DFT results

amorphous HfO2 with 6.7 OH per nm², reaction O-H* + HfCl4 → O-HfCl3* + HCl at a full inhibitor layer of bis(dimethylamino)dimethylsilane (bound by SiMe2(NMe2)2 + H* → SiC4H12N* + C2H7N; 1.7 per nm²), less one molecule per cell,, 1.19 nm² cell, gas at 10 Pa by transition-state theory on HSE06-D3(BJ)//r2SCAN+rVV10 (remark: not checked against measurements; from a constrained structure, not a true saddle; one patch of a glass that a learned potential made; the true top may be higher; with estimated vibrations) => Arrhenius parameter E_a for the rate constant from the adsorbed state at 250 °C 0.91 eV, log10(k/s⁻¹) from the adsorbed state at 250 °C 4.3, log10 γ (γ = reaction probability per collision) at 250 °C 0.0
adsorbed Ti atom (Ti_ad) on free-standing monolayer 1T-PtSe2 by r2SCAN+rVV10 with spin–orbit coupling (remark: the same atoms are lower as another defect; such values missed their lab check) => ε(0/+1) − E_v -0.09 eV, E_c − ε(0/+1) 1.49 eV, position of the +1/0 defect transition level relative to E_vac -5.84 eV, ε(-1/0) − E_v 2.02 eV, E_c − ε(-1/0) -0.63 eV, position of the 0/-1 defect transition level relative to E_vac -3.73 eV
an O vacancy near the interface of HfO2/SiO2 on Si(001), 1.1 Å into the amorphous HfO2 from interface 2, the first interface of SiO2 with HfO2, total charge +1, reaction: H in the O vacancy → the vacancy + H on a nearby anion by r2SCAN + harmonic transition-state theory (remark: one path at one site in one model; only H's modes are counted, with one too many at the saddle; no tunnelling; not checked against measurements) => forward kinetic isotope effect, k_H/k_D, at 125 °C 0.6, forward kinetic isotope effect, k_H/k_D, at 400 °C 0.8
amorphous InGaZnO4 (cooled at 270 K/ps), O atom (of those within 4 Å) whose 1s level changes most at an O vacancy (charge +2) by r2SCAN with half a core hole (remark: such values missed their lab check; a learned potential made the glass; some sites aren't minima in HSE06; some sites include a lasting rearrangement of the glass) => O K-edge onset shift relative to the same atom without the defect, averaged over 16 sites -0.33 eV, O K-edge XANES onset shift vs. the same atom without the defect (min of 16 sites) -1.53 eV, O K-edge absorption onset shift relative to the same atom without the defect, maximum over 16 sites 0.71 eV, SD (1σ) of the shift in O K-edge XANES onset energy over 16 sites 0.56 eV, mean shift of the O K-edge absorption onset for the 3 sites coordinated by 1 In and 2 Ga, relative to the same atom in the defect-free structure -0.31 eV, shift of the onset of the O K-edge absorption (relative to the same atom without the defect, mean over the 4 sites where it's bonded to 1 In, 1 Ga and 2 Zn) -0.11 eV
N2O on an a-Al2O3 slab with a surface density of 7.2 F per nm², coverage 0.90 per nm², intact by RPBE-D3//r2SCAN+rVV10 (remark: not checked against measurements; one small patch, and a learned potential made the glass; the surface is metastable, as it has a lower form) => adsorption energy (negative if bound) -0.38 eV
hydrogen–ruthenium neutral-atom pair in isolation, lowest electronic state found, the interaction energy over the bare nuclei's repulsion by scalar-relativistic r2SCAN (remark: not checked against measurements) => screening function Φ(R = 0.25 Å) 0.229, screening function Φ(R = 0.3 Å) 0.190, screening function Φ(R = 0.35 Å) 0.158, screening function Φ(R = 0.4 Å) 0.129, screening function Φ(R = 0.45 Å) 0.105, screening function Φ(R = 0.5 Å) 0.0855
fluorite-type CoSi2, vanadium at the Co position by RPBE (remark: not checked against measurements) => V_rel 7.5 Å³, biaxial strain coefficient of the defect formation energy ((001) plane, tensile positive), lowest value over all orientations -242 meV/%, (dE_f/dε_∥)_max over orientations, (001) biaxial strain, tension positive 30 meV/%, lowest slope of formation energy vs. tensile strain among defect orientations, uniaxial stress along [100] -74 meV/%, strain sensitivity of the defect formation energy under [100] uniaxial tensile stress, signed maximum over orientations 93 meV/%
bare Ru(0001), TiCl4 adsorbed on a full inhibitor layer of acetic acid (bound by AcOH → C2H3O2* + ½ H2; 7.6 per nm²), 1.57 nm² cell, gas at 10 Pa by transition-state theory on rev-vdW-DF2//r2SCAN+rVV10 (remark: not checked against measurements; the adsorbed precursor is ionized, so this holds only at about one per cell; with estimated vibrations) => log10 of the fractional coverage of physisorbed or chemisorbed intact molecules in equilibrium with the gas at 250 °C, not counting reactions -7.0
C15 LuNi2, r2SCAN structure by PBEsol + Boltzmann transport with a constant relaxation time (remark: the same calculation in r2SCAN missed its lab check on Hall coefficients for a constant mean free path) => initial slope dρ_H/dB of the ordinary Hall resistivity at 295 K (negative if electron-like) 3.15 ×10⁻¹⁰ m³/C
*SiH3F → *SiH3 + *F on t-WSi2(112) (tetragonal phase, Si-terminated) by RPBE//rev-vdW-DF2 (remark: not checked against measurements) => ΔE_r (each adsorbed species calculated separately) -1.24 eV
adsorbed Ni(CH3N(CH3)CH2CHN(CH3)CH3) on Ni(111) by rev-vdW-DF2 => shortest adsorbate-surface Ni-Ni bond length 2.33 Å, longest carbon-nitrogen bond length in the adsorbate 1.49 Å, adsorbate Ni–C bond length 2.00 Å, d_C–C of the adsorbed species 1.52 Å, adsorbate Ni–N bond length 2.01 Å
the gas-phase ligand exchange ZrCl4 + Zn(C2H5)2 → Zr(C2H5)Cl3 + Zn(C2H5)Cl by ωB97M-V//ωB97X-D3(BJ) (remark: not checked against measurements; the saddle lies below the separated products) => activation enthalpy at 298 K relative to the separated reactants on the singlet surface -20.5 kJ/mol
ScAgGe (P-62m), r2SCAN structure by r2SCAN + Boltzmann transport with a constant mean free path (remark: this method missed its lab check; the mean Hall coefficient's sign depends on the scattering that is assumed; the bands' parts of the mean Hall coefficient nearly cancel, so unequal scattering could change even its sign; so anisotropic that a polycrystal's value can lie far from the mean) => ordinary R_H at 295 K (H ∥ a, low-field limit, negative if electron-like) -42.5 ×10⁻¹⁰ m³/C, ordinary weak-field Hall coefficient at 295 K with the field along the c axis (negative for electron-like carriers) 60.5 ×10⁻¹⁰ m³/C, low-field ordinary Hall constant at 295 K, averaged over field directions (positive if hole-like) -8.15 ×10⁻¹⁰ m³/C
an extra Tl atom in hydrogenated amorphous silicon nitride (SiN:H) with 20% H, charge 0, mean over cells' lowest sites by DD-PBE0 on r2SCAN geometries (remark: not checked against measurements; the glass is a bond-switching model; the guest binds to a flaw of the glass in some cells) => E_sol vs. isolated Tl atom 0.01 eV
rock-salt ZrN (Fm-3m), (V_{Zr}–Ta_{Zr}) defect complex, in the lowest form on its migration path by DFT-PBEsol (remark: a rival form or path lies close; not checked against measurements) => P_min, lowest principal value of the elastic dipole tensor P_ij (P > 0 for expansion) -10.3 eV, intermediate principal elastic dipole component (sign convention: positive = expansive) -10.3 eV, largest principal value of the elastic dipole tensor (positive for lattice expansion) -9.7 eV
ion-pair production in the gas phase (e + C2F5Cl → C2F5⁺ + Cl⁻ + e), parent molecule: chloropentafluoroethane by r2SCAN-D4//ωB97X-D3(BJ) (remark: not checked against measurements) => minimum energy thermochemically required for the reaction at 0 K 9.23 eV
(100) silicon substrate, originally bare with buckled dimers in a p(2×2) pattern, that has taken up 3.4 × 10¹⁴ HF/cm², recoil ejection of F from the surface, kick along the outward normal to the F atom, which has 1 F-Si bond to the surface and is outermost, 1.18 nm² cell at 0 K, one trajectory after a recoil of 6.819 eV by r2SCAN molecular dynamics => restoring force on the fluorine atom at t = 6.76 fs 3.95 eV/Å, restoring force on the fluorine atom at t = 14.87 fs 2.99 eV/Å, restoring force on the fluorine atom at t = 23.87 fs 2.22 eV/Å, restoring force on the fluorine atom at t = 35.87 fs 1.18 eV/Å, restoring force on the fluorine atom at t = 50.87 fs 0.55 eV/Å, restoring force on the fluorine atom at t = 67.37 fs 0.29 eV/Å
an isolated pair of neutral H and Lu atoms, lowest electronic state found by scalar-relativistic r2SCAN => highest occupied molecular orbital energy at a separation of 1.3 Å -3.92 eV, highest occupied molecular orbital energy at a separation of 1.4 Å -3.95 eV, highest occupied molecular orbital energy at a separation of 1.5 Å -3.99 eV
bare NiAl(110), reaction HfCl4 → HfCl3* + Cl* at a full inhibitor layer of aniline (bound by aniline → C6H6N* + ½ H2; 4.3 per nm²), 0.92 nm² cell by r2SCAN+rVV10 (remark: the inhibitors move aside, over an unknown barrier) => Bader charge on the reacting Ni atom in the transition state -1.41 e, Bader charge on the reacting Hf atom in the transition state 2.32 e, Bader charge on the reacting Cl atom in the transition state -0.79 e
monoclinic ZrO2 (P21/c), C on O's site, charge +1, spin 1/2, on the O site with 3 Zr at a mean 2.09 Å, about C1 symmetry, nucleus: O with 3 Zr at 2.05 to 2.13 Å, 2.72 Å from the atom with the most spin by DD-PBE0 on HSE06 geometries (remark: this charge is never the stable one) => ¹⁷O hyperfine coupling (A_xx + A_yy + A_zz)/3 -12.2 MHz, b(¹⁷O) in A∥ = a + 2b -6.38 MHz, ¹⁷O NQCC 0.73 MHz, spin-up minus spin-down electron count in the atom's Voronoi cell 0.042 electrons
amorphous InGaZnO_x (In/Ga/Zn molar ratio 2/1/3), O atom (bonded to 1 In, 1 Ga and 2 Zn; 2.98 Å from the defect) at interstitial H (charge +1; as a hydroxyl; nearest metals Zn at 2.4 Å, Zn at 2.4 Å, In at 2.7 Å, In at 2.8 Å and In at 2.8 Å) by HSE06 on r2SCAN geometries (remark: such values missed their lab check; a learned potential made the glass; the sign means little, as η is near 1) => electric quadrupole coupling constant C_Q of the O-17 nucleus 2.23 MHz
Si vacancy near the SiO2/Si(001) interface (model 3), 0.6 Å into the Si from interface 2, at a site bonded to 2 O + 2 Si by hybrid DFT (HSE06) (remark: one site in one model; shallow levels aren't counted; includes a wider rearrangement of the stack) => equilibrium trap charge state with E_F at E_v of Si 1 e, defect charge state with the Fermi level at the Si conduction band edge 0.00 e
Rh substituted at the Zr position in non-crystalline ZrB2, mean over sites by PBEsol on r2SCAN geometries (remark: not checked against measurements; a learned potential made the glass; some hops differ from the host atom's; sites were chosen for an easy hop of the host's atom) => binding energy to a neighboring Zr vacancy (positive = attractive) 0.17 eV, E_a(vacancy hop) − E_a(Zr self-hop), from barrier difference minus vacancy binding -0.15 eV
an O vacancy in amorphous In-Ga-Zn oxide (In:Ga:Zn = 1:4:1), 174-atom sample no. 2 by HISS (remark: a learned potential made the glass; not checked against measurements) => activation energy for long-range migration out of the deepest trap site, charge +2 1.51 eV